First-principles data

r2SCAN on HSE06 geometries run on beta-gallium(III) oxide (space group #12), Ga-site Pt, charge 0, spin 1/2, on the Ga site with 6 O at a mean 2.00 Å, about C1 symmetry, nucleus: Pt with 6 O at 2.01 to 2.29 Å, part of the defect and with the most spin (remark: transition-metal guests' couplings missed their lab check; much of the isotropic part may be the PAW potential's error; the orbital term is left out, and may be large; in a test radical the isotropic part was over 25% off the all-electron value) finished: isotropic hyperfine interaction a_iso with platinum-195 = 367 MHz
PBEsol (partly with r2SCAN force constants) + T-matrix and Boltzmann transport run on zinc oxide (ZnO), Zn-site K, charge -1, no free-carrier scattering, 1e20 defects/cm³, averaged over directions (remark: the same calculation in r2SCAN missed its lab check on dopants that give free carriers; the defect's scattering is probably a little low) finished: lattice thermal conductivity κ_L at 200 K = 43.4 W/(m·K), lattice thermal conductivity κ_L at 400 K = 22.5 W/(m·K), lattice thermal conductivity κ_L at 600 K = 14.8 W/(m·K)